Computed values

With r2SCAN, we obtain for a Zr dopant on a Sc site (Zr_Sc) (12-fold site) in Sc3Zn9Al2 (space group C2/m) (substitution level 1/6) a ΔE_sub of 0.29 eV.
With r2SCAN, we obtain for a N dopant on an O site (N_O) (site 1 of 9) in TiO (space group Pm) (substitution level 1/18) a ΔE_sub of 1.84 eV.
With SCAN+rVV10, we obtain for Te substituting for B (site 1 of 2) in Ga2AlB2As5 (space group Cm) (1 in 12) (remark: doubtful: it includes the strain energy of another functional's geometry) a ΔE_sub of 2.29 eV.
With r2SCAN, we obtain for Ir substituting for Co (4-fold site) in MgCo6AsP3 (space group P-6m2) (1 in 18) (remark: doubtful: the reference from which the result counts may be unsound) a ΔE_sub of 0.19 eV.
With rVV10, we obtain for Lu substituting for Ti in 1T-TiS2 (space group P-3m1) (1 in 9) a ΔE_sub of -0.21 eV.
Calculations on a Zn dopant on an Al site (Zn_Al) (site 3 of 3) in Sc2InAl3N6 (space group Pmm2) (substitution level 1/12) with PBEsol yield a ΔE_sub of 3.99 eV.
With HSE06, we obtain for Pb substituting for Sn in MgGa2SnN4 (space group I-42m) (1 in 4) (remark: doubtful: it includes the strain energy of another functional's geometry) a ΔE_sub of 2.08 eV.
Calculations on a Cd dopant on an Al site (Cd_Al) in tau-MnAl (substitution level 1/16) with PBEsol (remark: doubtful: it relaxed to a cell whose proportions differ from the given one's by over 8%) yield a ΔE_sub of 1.67 eV.